First-principles data

| formula | case | functional | remark | result |
|---|---|---|---|---|
| reaction Mo(N(CH3)2)4(g) + 3 BH3(g) → Mo(s) + 3 BH2N(CH3)2(g) + HN(CH3)2(g) + H2(g) | - | optB88-vdW//rev-vdW-DF2 | this method missed its lab check, putting depositions too far uphill | reaction energy without zero-point or thermal corrections -6.34 eV; free energy change of the reaction at 200 °C, 1 bar of each gas -6.65 eV; free energy change of the reaction at 300 °C, 1 bar of each gas -6.75 eV; free energy change of the reaction at 400 °C, 1 bar of each gas -6.85 eV |
| Si(110), with one H on each top Si atom, after adsorbing 9.6 H per nm² | 1.25 nm² cell | r²SCAN+rVV10 | a rebuilt layer, which a real surface needn't reach; from a provisional projection | arithmetic mean of the H-Si ICOHP over added H atoms bonded to 1 Si -6.08 eV; ⟨ICOBI⟩(H–Si), added H, CN_Si = 1 0.94 |